Calculated properties

| crystal | case | theory | remark | result |
|---|---|---|---|---|
| HfAl$_2$O$_5$ in non-crystalline form | reaction Al-O + HCl → Al-Cl + H-O of one molecule with one Al-O bond, in the product, attacked Al[5O] on a representative 1.8 Å bond, leaving O[2Al, 1Hf] at 101° and 103° to the bond | r2SCAN+rVV10 | a learned potential made the glass; other bonds change too; the molecule falls apart with no barrier; the attacked bond doesn't fully break | Bader charge on the attacked Al atom 2.50 e; AIM charge on the departing oxygen atom -1.46 e; Bader charge q of the Cl from the incoming molecule -0.87 e; partial charge (Bader) on the transferred H 0.63 e |
| Zr$_2$Al$_2$O$_7$ in non-crystalline form | reaction Al-O + H2 → Al-H + H-O of one molecule with one Al-O bond, at one 2.08 Å bond picked as typical, with the attacked Al bonded to 5 O, and the leaving O to 2 Al and 2 Zr at angles of 91°, 94° and 109° to the bond, before the molecule comes | r2SCAN+rVV10 | a learned potential made the glass | Bader charge on the attacked Al atom 2.49 e; AIM charge on the departing oxygen atom -1.51 e |